First-principles data

## MgMnPt2 in Pmmm, at 3 GPa
LDA (VWN) results
DOS within ~0.4 eV of EF: 0.399 states/eV per atom
largest single-site spin moment (m_max): 3.760 μ_B

## MoPd₃ in P6₃/mmc
PBEsol results
volume: 15 Å3/atom

## Pt2Ag in I4/mmm
PBEsol results
phonon-limited in-plane resistivity ρab at 300 K: 13.23 μΩ-cm
300 K lattice-scattering resistivity along c: 20.93 μΩ-cm
electron-phonon coupling parameter: 0.413
electron mean free path at 300 K: 6.270 nm

## ordered InP₀.₅As₀.₅ in P3m1
HSE06 results
remark: without LO-TO splitting
maximum zone-center phonon frequency (no LO-TO splitting): 333 1/cm

## Ga₄B₂N₄AsP in Cm
PBEsol results
remark: doubtful
electron effective mass: 0.21 m_0

## ZrSe3 in P21/m, -1.5% biaxial strain in the (001) plane
r²SCAN+D3(BJ) results
longest center-to-vertex distance in the Zr coordination polyhedron: 2.851 Å
strain component in the direction normal to (001): 0.781 %

## Ba2CoGa in R3m
HSE06 results
remark: doubtful
average Fermi velocity: 2.568 10⁵ m/s

## ordered RbMg₀.₅Cd₀.₅As in P-4m2, constrained to the K₂MgCdAs₂ lattice
mBJ results
computed bandgap energy: 1.7 eV

## NaPbSb in P4/nmm
PET-OMat-S (machine-learned potential) results
volume: 35 Å3/atom

## K2H6PbO6 in R-3
PBEsol results
remark: doubtful: it relaxed to a cell whose proportions differ from the given one's by over 8%
E_form: -1.3 eV/atom

## ordered InP₀.₂₅As₀.₂₅Sb₀.₅ in Pmm2, under biaxial strain of +0.5% in the (001) plane
PBEsol results
volume: 31 Å3/atom

## ZrTi₂InB in P4/mmm
TM results
volume: 17 Å3/atom

## δ1-molybdenum mononitride
rSCAN results
DOS within ~0.2 eV of EF: 0.538 states/eV per atom
average Fermi velocity: 6.362 10⁵ m/s

## Ti₄GaO₂S in P-6m2
MACE-MPA-0 (machine-learned potential) results
remark: doubtful: it relaxed to a cell whose proportions differ from the given one's by over 8%
E_form: -1.7 eV/atom

## ordered Cs₀.₅Rb₀.₅LuO₂ in P-6m2
N12 results
harmonic mean of the directional hole effective masses: 1.739 m_0

## CoInSi in P21/m, +3% biaxial strain in the (010) plane
HSE06 results
lowest optical-branch frequency at the BZ center (negative for an imaginary mode): 105.5 1/cm